DFT results

Within HSE06 hybrid DFT, P on Ge's site next to a vacancy of Si in zinc-blende SiGe [F-43m] (an ordered alloy, in its lowest form at each charge) (remark: it may have changed its form; not checked against measurements) is found to have a strain-induced shift in formation energy for the lowest-energy defect orientation, uniaxial stress along [110], -1% strain, q = +1, EF = E_VBM of -97 meV.
Co at a substitutional site in germanium (most stable configuration of each charge state) was studied in HSE06 hybrid DFT (remark: it may have changed its form), where its strain-induced shift in formation energy for the lowest-energy defect orientation, uniaxial stress along [110], -1% strain, q = -1, EF = E_VBM equals -136 meV.